Simulation summary

Calculations on In2GeP2 (R3m, rhombohedral) with r²SCAN yield a total magnetic moment per atom of 0.00 μB/atom.
With r2SCAN+U, we obtain for ordered Sr0.5Ca0.5MnO3 (Pmn21, orthorhombic) a ΔEf of -2.51 eV per atom.
With HSEsol, we obtain for Li3CdGaS4 (I-4, tetragonal) a volume of 19.3 Å³/atom.
With r2SCAN+rVV10, we obtain for Li3TaS4 (I-42m, tetragonal) a volumetric mass density of 3.21 g/cm3, a decomposition energy ΔEd (compound minus competing phases) of 48 meV atom⁻¹ and an atomisation energy per atom of 4.53 eV per atom.
With r²SCAN, we obtain for TiMoB3 (Cmcm, orthorhombic) a volumetric mass density of 6.36 g/cm3, a decomposition energy ΔEd (compound minus competing phases) of 16 meV atom⁻¹, an atomisation energy per atom of 6.64 eV per atom and a Fermi-level density of states of 0.30 per eV per atom.
With PBE, we obtain for anti-NiAs-type MoH a bulk modulus K of 260 GPa.
With r²SCAN, we obtain for YB3C (Cmmm, orthorhombic) a bulk modulus K of 161 GPa.
With HSE06, we obtain for KCuF4 (I4/mcm, tetragonal) a calculated smallest direct gap of 3.44 eV.
With r²SCAN, we obtain for CsRh3PbTe2 (R-3m) a highest magnetic moment on any atom of 0.37 μB, a saturation magnetization of 0.06 T, a magnitude of the spin polarisation of the Fermi-level density of states of 25 % and an energy gain of the FM state over the most stable alternative spin configuration of -0.1 meV per magnetic atom.
Calculations on AgBi3Te3S2 (P21/m, monoclinic) with PBE yield a total magnetic moment per atom of 0.00 μB/atom.
Calculations on Cs2MgCdBr6 (Fm-3m) with r2SCAN+rVV10 yield a calculated band gap of 2.32 eV.
Calculations on Ga3O2 (P-3m1, trigonal) with r²SCAN yield a total magnetic moment per atom of 0.00 μB/atom.